Calculated properties

crystal	symmetry	functional	result
Li4Ni3Mn(PO4)4	Pm	r2SCAN+U	spacing between the uppermost valence band and the next one of like spin 0.09 eV; energy separation between the spin-up and spin-down valence-band maxima 1.25 eV
FrFe(CO3)2	R-3	r2SCAN+U	spacing between the uppermost valence band and the next one of like spin 0.04 eV
CaMgNp2O8	Cmmm	r²SCAN	spacing between the uppermost valence band and the next one of like spin 0.00 eV
Fe2PaVO8	I-4m2	r2SCAN+U	spacing between the uppermost valence band and the next one of like spin 0.00 eV
YMo2F11	Ibam	r2SCAN+U	spacing between the uppermost valence band and the next one of like spin 0.00 eV
Na3LiNiRuO6	C2	r2SCAN+U	spacing between the uppermost valence band and the next one of like spin 0.00 eV
Cs3CoI5	Pnma	r2SCAN+U+rVV10	spacing between the uppermost valence band and the next one of like spin 0.00 eV
Ba3FeN3	P63/m	r²SCAN	spacing between the uppermost valence band and the next one of like spin 1.25 eV
RbIrTeO6	P312	r²SCAN	spacing between the uppermost valence band and the next one of like spin 0.30 eV
GdSbTe3	R3m	r2SCAN+rVV10	spacing between the uppermost valence band and the next one of like spin 0.35 eV
Cs3PtO2	Pnnm	r2SCAN+rVV10	spacing between the uppermost valence band and the next one of like spin 0.00 eV
MnSn2Se3	Pnma	r2SCAN+rVV10	spacing between the uppermost valence band and the next one of like spin 0.00 eV
LiTiO2	Fddd	r2SCAN+U	spacing between the uppermost valence band and the next one of like spin 0.34 eV
Ca2MnCr2O8·2H2O	P-1	r2SCAN+U	spacing between the uppermost valence band and the next one of like spin 0.00 eV
C16H16CoN2O4	P-1	r2SCAN+rVV10	spacing between the uppermost valence band and the next one of like spin 0.00 eV
Cs3Nb2Cl9	P63/mmc	r2SCAN+rVV10	spacing between the uppermost valence band and the next one of like spin 0.00 eV
Rb3RuF6	P-1	r²SCAN	spacing between the uppermost valence band and the next one of like spin 0.00 eV; energy separation between the spin-up and spin-down valence-band maxima 0.38 eV
Cs2AgRuCl6	Fm-3m	r2SCAN+rVV10	spacing between the uppermost valence band and the next one of like spin 0.00 eV
NaCmTe2	R-3m	r2SCAN+rVV10	spacing between the uppermost valence band and the next one of like spin 0.00 eV
TlOsBr6	C2/c	r2SCAN+rVV10	spacing between the uppermost valence band and the next one of like spin 0.00 eV
Cs2NiVS4	C2/c	r2SCAN+rVV10	spacing between the uppermost valence band and the next one of like spin 0.00 eV
KLiCoO3	Cmcm	r2SCAN+U	spacing between the uppermost valence band and the next one of like spin 0.24 eV
Cs2CaFeI6	C2/m	r2SCAN+U+rVV10	spacing between the uppermost valence band and the next one of like spin 0.01 eV
La2MoO5	I4/m	r2SCAN+U	spacing between the uppermost valence band and the next one of like spin 0.00 eV
BiIn2RuO8	Cmmm	r²SCAN	spacing between the uppermost valence band and the next one of like spin 0.10 eV
Gd2H2I3Br	P3m1	r2SCAN+rVV10	spacing between the uppermost valence band and the next one of like spin 0.14 eV
GdAcO3	Pnma	r²SCAN	spacing between the uppermost valence band and the next one of like spin 0.00 eV
Ba4InTe5	I4	r2SCAN+rVV10	spacing between the uppermost valence band and the next one of like spin 0.68 eV
Mn(HSO4)2	P21/c	r2SCAN+U	spacing between the uppermost valence band and the next one of like spin 0.12 eV
Cu3O2(SO4)	P21	r²SCAN	spacing between the uppermost valence band and the next one of like spin 0.00 eV
Na6MnI2Br6	Fm-3m	r2SCAN+U+rVV10	spacing between the uppermost valence band and the next one of like spin 0.03 eV
InCmSe2	R-3m	r2SCAN+rVV10	spacing between the uppermost valence band and the next one of like spin 1.29 eV